At the r2SCAN+SOC level, the point defect Ba_Sr in SrMg2Pd (Cmcm) (1 of 8 replaced) shows a near-Fermi-level density of states (DOS, window half-width ≈ 0.4 eV) of 0.533 states/eV per atom.

According to DFT (PBEsol), the point defect In_W in a sheet of ordered W0.5Mo0.5S1.5Se0.5 (1 of 6 replaced) has a net spin magnetic moment per cell of 1 μ_B and a max. atomic spin moment m_s of 0.116 μ_B.

At the OFR2 level, the V3N2 (0001) surface (R-3c) (9.4 Å thick) shows a near-Fermi-level density of states (DOS, window half-width ≈ 0.2 eV) of 0.788 states/eV per atom.

At the PBEsol+D3(BJ) level, the point defect Cu_i^0 in K2AlH5 (P4/mmm) (32-atom host supercell, chemical potentials taken from the elemental phases) (remark: doubtful: it includes the strain energy of another functional's geometry) shows a ΔE_f of 2.27 eV.

At the HSE06 hybrid DFT level, a 2D sheet of SrMg2I6 shows a lattice constant a of 4.343 Å, a lattice parameter b of 23.01 Å and a thickness excluding van der Waals radii of 3.585 Å.

At the AM05 level, a neutral Pd-on-Ti antisite in MgTiPd (P4/nmm) (54-atom cell) shows a near-Fermi-level density of states (DOS, window half-width ≈ 0.4 eV) of 0.609 states/eV per atom.

At the BLYP level, Cr substituting for Sn in a sheet of WSnS4 (1 in 6) (remark: doubtful) shows a near-Fermi-level density of states (DOS, window half-width ≈ 0.4 eV) of 0.357 states/eV per atom.

At the HSE06 hybrid DFT level, the scheelite-type LuPO4 (001) surface (8.2 Å thick) shows a surface formation energy of 0.73 J/m^2.

At the r2SCAN meta-GGA level, CuAg3In4Te8 (R3m) shows a formation energy per atom of -0.31 eV atom⁻¹.

At the HSE06 hybrid DFT level, the Al5Si (10-10) surface (P-62m) (8.4 Å thick) shows a calculated electronic band gap of 0.00 eV.

According to r2SCAN meta-GGA, β-Pu2O3 (remark: doubtful) has a near-Fermi-level density of states (DOS, window half-width ≈ 0.4 eV) of 0.807 states/eV per atom and a spin polarization near the Fermi level of 100 %.

At the DFT-LDA level, the point defect Ba_Rb (site 2 of 2) in ordered Cs0.2Rb0.8I (R-3m) (1 of 12 replaced) (remark: doubtful: it includes the strain energy of another functional's geometry) shows an energy of substitution of 0.93 eV.

At the r2SCAN meta-GGA level, the point defect Va_Au^0 (site 5 of 5) in PdAu12Ag3 (P4/mmm) (periodic cell with 32 atoms) shows a near-Fermi-level density of states (DOS, window half-width ≈ 0.4 eV) of 0.291 states/eV per atom.

According to DFT (PBEsol), the point defect Va_Sn^0 (10-fold site) in Ni3Sn4 (R-3m) (supercell of 28 atoms, under tin-rich conditions) has a ΔE_f of 1.66 eV.

According to r2SCAN meta-GGA, Au8In2Ge (Immm) has a calculated electronic band gap of 0.00 eV.

According to DFT-LDA, the point defect Hf_i^0 in ordered HfSnS2.5Se1.5 (P3m1) (periodic cell with 48 atoms) (remark: doubtful) has a net spin magnetic moment per cell of 0.016 μ_B.